CsGeCl3 (Pm-3m) (on the lattice of CsGeBr3) was studied in PBEsol, where its hole conductivity effective mass (directional harmonic mean) equals 0.144 m_e, its Hill-averaged shear modulus GH equals 10.95 GPa, its Young's modulus (Voigt–Reuss–Hill average) equals 26.55 GPa, its c11 equals 32.92 GPa and its c12 equals 6.58 GPa. Al₃PAs₂ (Cc, monoclinic) was studied in GFN1-xTB (tight binding), where its mean atomic volume equals 21.5 Å^3/atom. A free-standing 2D crystal of indium aluminum gallium selenide In₃Al₂GaSe₆ was studied in PBEsol (remark: doubtful), where its hole conductivity effective mass (directional harmonic mean) equals 0.288 m_e. Within PET-OMat-S (machine-learned potential), Ni₂PCl (P4̄m2, tetragonal) is found to have a lowest zone-centre optic mode frequency (negative when imaginary) of 111.7 cm⁻¹. Within LDA, cubic boron antimonide is found to have a mean atomic volume of 17.3 Å^3/atom. ordered AlP₀.₂₅As₀.₇₅ (Pc, monoclinic) (at the lattice parameters of Ga₄PAs₃) was studied in PBE0, where its calculated energy gap equals 2.79 eV. Within LDA, K₃As₅O₉ (P31m, trigonal) is found to have an electron effective mass of 0.66 m_e. Ti8C5 (R-3m) (-3.6% biaxial strain in the (0001) plane) was studied in RPBE, where its density of states within about 0.4 eV of the Fermi energy equals 0.514 states/eV per atom.